YCuSn2 [P21/m]; r²SCAN; formation energy per atom: -0.4 eV atom⁻¹
Zr2Co2In [P4/mbm]; r²SCAN; formation energy per atom: -0.3 eV atom⁻¹
Ti3MoGa2 [P-3m1]; r²SCAN; formation energy per atom: -0.5 eV atom⁻¹
Cr5S8 [C2/m]; r²SCAN; formation energy per atom: -1.0 eV atom⁻¹
TiNb2C2 [C2/m]; r²SCAN; formation energy per atom: -0.7 eV atom⁻¹
Rb2LiPS4 [Fddd]; r²SCAN; formation energy per atom: -1.2 eV atom⁻¹
Hf2Ni3Si [P63/mmc]; r²SCAN; formation energy per atom: -0.7 eV atom⁻¹
YP5 [P21/m]; r2SCAN+rVV10; formation energy per atom: -0.7 eV atom⁻¹
K2NiF4-type K2CoF4 [I4/mmm]; r²SCAN; formation energy per atom: -2.7 eV atom⁻¹
CaLaPt [Pnma]; r²SCAN; formation energy per atom: -0.8 eV atom⁻¹
hexagonal W2N3; r²SCAN; formation energy per atom: -0.2 eV atom⁻¹
NiAsO3 [R3]; r2SCAN+U; formation energy per atom: -1.2 eV atom⁻¹
Ti6CN3 [P21/m]; r²SCAN; formation energy per atom: -1.4 eV atom⁻¹
Ag2ZnSnS4 [I-42m]; r2SCAN+rVV10; formation energy per atom: -0.5 eV atom⁻¹
La3PN5 [P3m1]; r2SCAN+rVV10; formation energy per atom: -1.3 eV atom⁻¹
FeRh3Al4 [P4/mmm]; r²SCAN; formation energy per atom: -0.9 eV atom⁻¹
B2 VMn; r²SCAN; formation energy per atom: -0.2 eV atom⁻¹
Ti3P-type La3Ge; r²SCAN; formation energy per atom: -0.6 eV atom⁻¹
ordered Mg0.75Hg0.25 [P63/mmc]; r²SCAN; formation energy per atom: -0.2 eV atom⁻¹ [measured: Mg3Hg (phase not stated): formation enthalpy = -84.5 kJ/mol (298 K, Knudsen effusion mass spectrometry)]
Cd3Al2Si3O12 garnet; PBE0; formation energy per atom: -2.5 eV atom⁻¹
Sr2MnZrO6 [Fm-3m]; r2SCAN+U; formation energy per atom: -3.1 eV atom⁻¹
FeNiSb4 [P2/m]; r²SCAN; formation energy per atom: -0.1 eV atom⁻¹
Ca7Ge3N2 [I4/mmm]; r²SCAN; formation energy per atom: -0.7 eV atom⁻¹
MnCrF5 [C2/c]; r2SCAN+U; formation energy per atom: -3.0 eV atom⁻¹